Computed values

LAK on r²SCAN geometries run on a-InGaZnO4 at a low density of 5.24 g/cm³, In atom (bonded to 6 O; 3.08 Å from the defect) at interstitial H (charge -1; as H on metal; nearest metals Zn at 1.6 Å, Zn at 1.7 Å, Ga at 2.7 Å, Zn at 3.1 Å and In at 3.1 Å) (remark: such values missed their lab check, which had only other elements; a learned potential made the glass; usually not the lowest form at this charge) finished: ¹¹⁵In nuclear quadrupole coupling constant (C_Q) = 101 MHz